Calculated properties

Mg6TeS5 [Cm] by r²SCAN+D3(BJ) → cell length a 7.311 Å, unit cell dimension b 12.59 Å, cell length c 7.022 Å, mass per unit volume 2.395 g/cm^3, average nearest-neighbor distance 2.450 Å, cell angle beta (conventional cell) 111.4 deg
Sn3Si7 [No. 119], at 0.5 GPa by r2SCAN meta-GGA → cell length a 4.051 Å, cell length c 29.09 Å, mass per unit volume 3.846 g/cm^3, average nearest-neighbor distance 2.465 Å, shortest bond length from Sn to its first coordination sphere 2.556 Å, maximum distance from Sn to its first-shell neighbors 2.734 Å